DFT results

crystal; symmetry; system; theory; volume [Å³/atom]
Pb2TiSnO6; Pmm2; +1.5% biaxial strain in the (010) plane; MACE-MPA-0 (machine-learned potential); 14.0
Cr2Se2Te; R3m; -; rev-vdW-DF2; 21.3
monoclinic GaAgSeTe; Cm; -; LDA; 21.8
orthorhombic SnMg₆S₄Te₃; Immm; -0.5% biaxial strain in the (001) plane; PBEsol; 21.9
trigonal ordered Mg₀.₅Cd₀.₂₅Zn₀.₂₅O; P3m1; +3.6% biaxial strain in the (11-20) plane; PET-OMat-S (machine-learned potential); 13.9
ThCr2Si2-type Ni₂LaAs₂; -; at 1.5 GPa; MACE-MPA-0 (machine-learned potential); 17.2
orthorhombic InB₇N₈; Imm2; -; PBE+D3(BJ); 10.3
monoclinic ordered W₀.₅Mo₀.₅N; Cc; -; PBE; 10.2